Computed values

Q: What does r2SCAN-D4//ωB97X-D3(BJ) give for the gas-phase reaction e + GaCl$_{2}$(OH$_{2}$) → GaCl(OH$_{2}$) + Cl⁺ + 2e (remark: not checked against measurements)?
A: The minimum energy thermochemically required for the reaction at 0 K is 15.58 eV.

Q: What does r2SCAN+rVV10 give for tetragonal (P4mm) BaTiO$_{3}$(001) sandwiched between SrO-terminated SrRuO$_{3}$(001) electrodes under short-circuit conditions (17 cation planes thick, ending in TiO2, at -3% biaxial strain, cubic perovskite SrRuO3 strained to fit the film, abrupt single-domain model, at the interface that the polarization points toward) (remark: not checked against measurements)?
A: The interfacial Ti–Sr contact density (Ti in the film, Sr in the electrode) is 27.0 per nm², the shortest Ti(film)–Sr(electrode) distance is 3.36 Å, the ⟨d⟩ of Ti(film)–Sr(electrode) contacts is 3.36 Å, the interfacial Ba–Sr contact density (Ba in the film, Sr in the electrode) is 6.8 per nm², the shortest Ba(film)–Sr(electrode) distance is 4.14 Å and the ⟨d⟩ of Ba(film)–Sr(electrode) contacts is 4.14 Å.

Q: What does r2SCAN + T-matrix and Boltzmann transport give for Sn on As's site in zinc-blende AlAs [F-43m] (charge -1, no free-carrier scattering) (remark: this method missed its lab check on dopants that give free carriers; the defect's scattering is probably a little low)?
A: The defect density threshold for 10% suppression of κ$_{ph}$ at T = 300 K is 4.4e+18 cm⁻³ and the defect density threshold for 50% suppression of κ$_{ph}$ at T = 300 K is 6.8e+19 cm⁻³.

Q: What does ωB97M-V//ωB97X-D3(BJ) give for the gas-phase dissociation AlH(NCO) → Al(NCO) + H (remark: not checked against measurements)?
A: The bond dissociation energy at 0 K is 1.41 eV.

Q: What does PBEsol on HSE06 geometries give for the point defect Cu$_{\mathrm{Ti}}$ in rutile (titania) (charge +2, spin 5/2, about C1 symmetry, nucleus: Ti with 6 O at 1.82 to 2.13 Å, 3.19 Å from the atom with the most spin) (remark: not checked against measurements; a lower, rearranged state exists; not a gapped ground state in this method)?
A: The C$_{Q}$(⁴⁷Ti) is 15.1 MHz.

Task: estimate the PBEsol result for Sb substitution for Si at the (110) TB in MnP-type NiSi (one solute per 0.68 nm² of boundary area) (remark: not checked against measurements).
Answer: energy of the solute at its most stable segregation site minus that on a substitutional site in bulk NiSi -0.19 eV

Task: estimate the rev-vdW-DF2 result for substitutional C on the S sublattice next to an adjacent V_S in the same S sublayer of unsupported monolayer 2H-MoS$_{2}$ (remark: not checked against measurements).
Answer: binding energy of the complex (positive means attraction) for neutral defects -0.04 eV

Task: estimate the PBEsol result for a suspended 0.44 nm diameter [100]-oriented nanowire of platinum (Pt) [Fm$\bar{3}$m, #225] (4 atoms per period).
Answer: average bond length change upon relaxation from the ideal cut -5.4 % and maximum internuclear distance across the wire 2.5 Å

Task: estimate the ωB97M-V//ωB97X-D3(BJ) result for the reaction YH$_{2}$(OH)(g) → YH$_{2}$(g) + OH(g) (remark: not checked against measurements).
Answer: bond dissociation energy at 0 K 5.67 eV

Q: What does LDA on rescaled PBEsol geometries give for the densely packed, square-faceted A step on the (111) facet of cobalt disilicide (CoSi$_{2}$) (C1 (fluorite) structure, non-reconstructed stepped (223) surface, whole Si-Co-Si sandwich outermost, stoichiometric one-layer steps between 15.2 Å terraces, energetically second most favourable edge in PBEsol halfway between the chemical potential limits, edge coordination down to 5 at Si) (remark: the same calculation in r2SCAN+rVV10 missed its lab check)?
A: The E$_{step}$ per period along the step is 1272 meV and the formation energy per unit length of step edge is 340.3 meV/Å.

Q: What does HISS give for H interstitial near the amorphous Al$_{2}$O$_{3}$/amorphous In$_{3}$GaZn$_{2}$O$_{8}$ interface (z = 0.2 Å into a-Al$_{2}$O$_{3}$ (z = 0 at interface 2), nearest bonded atoms 1 O at q = +1 and 1 Ga at q = -1) (remark: one site in one model; one charge is only metastable; the H stays a proton, with its electrons on the stack's own atoms; its depth differs with its charge; the same calculation in HSE06 missed its lab check)?
A: The thermodynamic transition level ε(+1/0) relative to the valence band maximum of amorphous In$_{3}$GaZn$_{2}$O$_{8}$ is 5.27 eV.

Q: What does LAK + Landauer transport give for the bcc W(110) / 7 atomic planes of N-terminated rock-salt TaN(111) / bcc W(110) junction (listed from the bottom up, matched at 6:5:6 surface cells, strained by up to 1.3%, each crystal's close-packed rows turned from the last one's by 19° then 19°) (remark: the same calculation in r2SCAN missed its lab check on sharp joins of pure metals; an idealized interface; a lower structure may exist)?
A: The areal resistance is 4.39 fΩ m², the average electron reflection coefficient is 76.0 % and the Landauer–Büttiker conductance per unit area is 0.1732 ×10¹⁵ S/m².

Q: What does RPBE give for a lone Cu adatom on the Ge-alloyed Co(0001) surface, with Ge in 25% of top-layer sites (remark: the added element's arrangement is assumed)?
A: The d$_{min}$(adatom–Co) at the lowest-energy adsorption site is 2.45 Å, the elevation above the unadsorbed surface's outermost atom at the energetically lowest site is 1.68 Å, the q$_{Bader}$ at the most stable adsorption site is 0.02 e and the absolute Hirshfeld spin moment of the adatom at its most stable site is 0.10 μ_B.

Q: What does rev-vdW-DF2 give for loss of one H from AlH$_{3}$(N(CH$_{3}$)$_{3}$)* to form AlH$_{2}$(N(CH$_{3}$)$_{3}$)* and H* on tungsten (110) (remark: this method puts whole depositions too far uphill)?
A: The reaction energy E$_{rxn}$, non-interacting separate adsorbates is -0.12 eV.

Q: What does RPBE//r2SCAN+rVV10 give for the reaction Ga(acac)2* + F* + Hacac(g) → Ga(acac)3* + HF(g) at the added Ga atom (originally bonded to 6 F) on GaF3(01-12) with one added GaF3 unit (2.01 nm² cell) (remark: not checked against measurements; a state may be metastable; crowded by its periodic images)?
A: The ΔE$_{uptake}$ of the ligand is 2.20 eV.

Q: What does DD-r2SCAN give for the point defect Sn$_{\mathrm{Hf}}$ in monoclinic hafnium dioxide [P2$_{1}$/c, #14] (spin-polarized, total moment 0 μB at charge state 0 and 1 μB at charge state -1) (remark: one charge is never the lowest (negative U); such values missed their lab check)?
A: The reorganization energy in charge state 0, from the optimized geometry of charge state -1 is 1.46 eV, the Huang-Rhys parameter for charge state 0, from the relaxed geometry of charge state -1 is 27, the effective vibrational energy ħΩ of the charge 0 state along the 0/-1 configuration coordinate is 51 meV and the effective vibrational energy ħΩ of the charge -1 state along the 0/-1 configuration coordinate is 41 meV.

Task: estimate the r2SCAN-D4//ωB97X-D3(BJ) result for the gas-phase dissociative electron attachment e⁻ + Ta(O)Me2 → Ta(O)Me⁻ + CH3 (remark: not checked against measurements).
Answer: minimum energy thermochemically required for the reaction at 0 K 2.10 eV

Task: estimate the rev-vdW-DF2 result for SiI2(CH3)2 adsorbed on Cu(111).
Answer: ΔZPVE on adsorption 0 eV, net adsorbate charge (Bader partitioning of the electron density) 0.11 e, ΔΦ (after minus before adsorption) at one adsorbate per 0.9 nm² -1.54 eV and highest harmonic vibrational frequency of the adsorbate 3041 cm^-1

Q: What does ωB97M-V/SMD//B3LYP-D4 with no outer waters give for Si(C$_{2}$H$_{4}$NO$_{2}$)(OH)$_{5}$²⁻ (aq) (octahedral, singlet, ligand bound by 1 amine N; ligand, in any protonation state: glycinate)?
A: The Wiberg bond index between Si and the amine N of the ligand is 0.31, the Si–OH Wiberg bond index (min) is 0.55 and the largest Si–O(hydroxo) Wiberg bond index is 0.58.

Q: What does ωB97M-V/SMD//B3LYP-D4 give for ethylenediamine-promoted hydrolytic cleavage of the Si–N bond of Si(NHSiH$_{3}$)$_{2}$(OH)-NHSiH$_{3}$ (a cluster representing silicon nitride) in water (with 3 extra explicit water molecules and 1 M etchant, via an associative route) (remark: this method missed its lab check)?
A: The electronic energy ΔE of the prereaction complex referenced to the free reactants is -53.0 kJ mol⁻¹, the electronic energy change from the separated reactants to the first transition state (forming the Si-O bond) is -14.5 kJ mol⁻¹, the electronic energy ΔE of the first intermediate (an adduct) with the separated reactants as zero is -21.3 kJ mol⁻¹, the electronic energy of the second transition state (hydrogen transfer) with respect to the isolated reactants is -20.5 kJ mol⁻¹, the electronic energy of the second intermediate (adduct) relative to the isolated reactants is -41.8 kJ mol⁻¹ and the relative electronic energy of TS3 (H transfer, separated reactants set to zero) is -10.7 kJ mol⁻¹.

Task: estimate the RPBE//rev-vdW-DF2 result for the splitting of surface-bound BC into surface-bound B and C atoms on (110)-oriented, Al-terminated Al$_{3}$Ti (remark: not checked against measurements; the surface itself rearranges).
Answer: reaction energy E$_{rxn}$, non-interacting separate adsorbates 1.75 eV

Q: What does HSE06 on r2SCAN geometries give for an O atom (bonded to 4 Zn; 2.85 Å from the defect) at an O vacancy holding one H (charge +1; as H on metal; the missing O was bonded to 1 In, 1 Ga and 2 Zn; nearest metals Ga at 1.9 Å, Zn at 2.0 Å, In at 2.5 Å, Zn at 2.6 Å and Zn at 3.3 Å) in amorphous In-Ga-Zn oxide (In:Ga:Zn = 1:1:4) (remark: such values missed their lab check; a learned potential made the glass)?
A: The ¹⁷O C_Q is -2.57 MHz.

Task: estimate the PBEsol result for the band of the antisymmetric C-H stretch of CH3 bonded to Si (4 modes per cell) at the reacting site after the step O-H* + SiMe3(NMe2) → O-SiMe2(NMe2)* + CH4 on amorphous SiO$_{2}$ with a surface OH density of 4.1 nm⁻² (computational cell 1.5 nm² in area) (remark: such values missed their lab check in r2SCAN+rVV10; one small patch, and a learned potential made the glass; the product may have lower forms).
Answer: intensity-weighted harmonic frequency ΣI_iω_i/ΣI_i 3036 cm^-1

Task: estimate the B2GP-PLYP-D3(BJ)//ωB97X-D3(BJ) result for CrOCl → CrO + Cl (gas phase) (remark: not checked against measurements; spin-contaminated).
Answer: bond dissociation energy at 0 K 4.44 eV